Within DFT-PBEsol, P21/c-phase Hf0.5Zr0.5O2 with 6.25% of the cation sites taken by Ga and 3.12% of the anion sites taken by F (zero pressure, one Hf15Zr15Ga2O62F2 SQS) (remark: not checked against measurements) is found to have a mean optical permittivity of 5.02.
the gas-phase dissociation HtBu-amd → (CH3)3CNHC(CH2)NC(CH3)3 + H (parent molecule: N,N'-di-tert-butylacetamidine) was studied in ωB97M-V//ωB97X-D3(BJ) (remark: not checked against measurements), where its bond dissociation energy at 0 K equals 4.09 eV.
Measurements on Si (Fd-3m) find a defect level above the valence band of 0.38 eV (for Co, donor, optical), a defect level above the valence band of 0.23 eV (single crystal, for Co, donor, hole trap in p-type, DLTS), a defect level above the valence band of 0.39 eV (for Co, acceptor) and a defect level below the conduction band of 0.52 eV (for Co, acceptor, optical). Within hybrid DFT (HSE06), Co on Si's site in diamond cubic Si (Fd-3m) (remark: less sure for a partly filled d or f shell; this method missed its lab check) is found to have a transition level above valence band (+1/0) of 0.13 eV, a transition level below conduction band (+1/0) of 1.01 eV, a transition level above valence band (0/-1) of 0.77 eV and a transition level below conduction band (0/-1) of 0.37 eV.
Within r2SCAN+rVV10, Pca2₁ ZrO2 with Si on 6.25% of cation sites, the dopants filling neighbouring cation planes one after another along b (zero stress, Zr30Si2O64 supercell, single domain, axis 1 ∥ long axis, axis 3 ∥ P (fluorite reference)) (remark: not checked against measurements) is found to have an elastic constant C11 of 316 GPa, an elastic constant C22 of 372 GPa, an elastic constant C33 of 368 GPa, an elastic constant C23 of 134 GPa, an elastic constant C13 of 104 GPa and an elastic constant C12 of 132 GPa.
Within ωB97M-V//r2SCAN+rVV10, the reaction [C5H7O2]* + Ru(tmm)(CO)3 → [C5H7O2]Ru(tmm)(CO)2* + CO (Ru(tmm)(CO)3 = tricarbonyl(trimethylenemethane)ruthenium) at a full inhibitor layer of acetylacetone (enol) (bound by Hacac + NH2* → C5H7O2* + NH3; 3.4 per nm²), less one molecule per cell, on non-crystalline Si3N4 with 4.3 surface NH2 and 4.3 surface NH per square nanometer (1.16 nm² surface unit cell) (remark: not checked against measurements; an unconfirmed saddle; its edge-sharing tetrahedra may be unusually reactive; one patch of a glass that a learned potential made; the slab has a lower form) is found to have a transition-state energy (relative to the separated reactants) of 1.10 eV and an activation barrier (from the adsorbed state) of 1.81 eV.
Within DFT (r2SCAN), a Ga atom (neighbours O at 1.79, 1.82 and 1.83 Å; H at 1.67 Å; nearest metal Ga at 3.06 Å; 1.67 Å from the defect) at an O vacancy holding one H (charge -1; as H on metal; the missing O was bonded to 2 In and 2 Ga; nearest metals Ga at 2.0 Å, In at 2.2 Å, In at 2.4 Å, Ga at 2.5 Å and Ga at 3.3 Å) in amorphous In-Ga-O with In:Ga = 3:1 (remark: not checked against measurements; a learned potential made the glass; it may ionize in a larger cell; metals trap two of the electrons, and in HSE06 such forms are almost never as stable as charge +1; includes a lasting rearrangement of the glass; without the cell's charged background, about 0.2 eV higher per unit of positive charge; with the core hole its sign may differ) is found to have an initial-state Ga 1s binding-energy shift (relative to its element's mean in the defect-free film) of 0.03 eV and an initial-state Ga 1s binding-energy shift (relative to the same atom without the defect) of 0.30 eV.
cubic GaAs (F-43m) ((111)[11-2] shear at a constant hydrostatic pressure of 4 GPa, other stress components relaxed, stress and strain relative to the hydrostatic state) was studied in DFT (r2SCAN), where its distance between the Ga-As neighbours that the load stretches most (at 17.5% shear strain) equals 2.448 Å, its distance between the Ga-As neighbours that the load stretches most (at 21% shear strain) equals 2.455 Å, its distance between the Ga-As neighbours that the load stretches most (at 24.5% shear strain) equals 2.462 Å, its distance between the Ga-As neighbours that the load stretches most (at 28% shear strain) equals 2.467 Å, its distance between the Ga-As neighbours that the load stretches most (at 31.5% shear strain) equals 2.473 Å and its distance between the Ga-As neighbours that the load stretches most (at 35% shear strain) equals 2.480 Å.
Hf(OMe)4 adsorbed on bare θ-TaN(0001), ending in Ta (coverage 1.12 per nm², intact) was studied in r2SCAN+rVV10 (remark: partly dissociated, with a bond stretched by over 18%; the surface is metastable, as it has a lower form), where its deformation energy of the surface equals 0.39 eV, its deformation energy of the adsorbate equals 2.64 eV, its interaction energy of the deformed adsorbate and surface equals -6.99 eV and its nonlocal dispersion term of the adsorption energy equals -0.99 eV.
Co on Hf's site in monoclinic HfO2 (P21/c) (net spin 4 μB at charge -1 and 3 μB at charge -2) was studied in HISS + one-dimensional multiphonon theory with HSE06 coupling (remark: the host also self-traps holes; from an extrapolated curve; other routes probably dominate; depends on where the coupling is taken; such values missed their lab check badly, and real capture can be far faster), where its direct multiphonon capture cross-section at 300 K (hole capture at charge -2) equals 8.9e-19 cm².
the gas-phase reaction Zn(NiPr2)2 → ZnH(NiPr2) + iPrN=CMe2 was studied in ωB97M-V//PBE0-D3(BJ) (remark: not checked against measurements), where its reaction enthalpy at 298 K equals 86.8 kJ/mol, its Gibbs energy of reaction at 298 K and 1 bar equals 27 kJ/mol, its Gibbs energy of reaction at 500 K and 1 bar equals -17 kJ/mol and its Gibbs energy of reaction at 700 K and 1 bar equals -61 kJ/mol.
CF3COOH adsorbed on Cu(111) (clean surface) (0.88 nm² surface unit cell) was studied in r2SCAN+rVV10, where its molecular adsorption energy (negative if bound) equals -0.59 eV.
Within r2SCAN+rVV10, ZrCl4 adsorbed on bare InP(110) (coverage 0.68 per nm², intact) is found to have a shortest bond from adsorbate Cl to surface In of 2.67 Å, a shortest bond from adsorbate Zr to surface P of 2.55 Å and a largest change in Zr-Cl bond length on adsorption of 0.207 Å.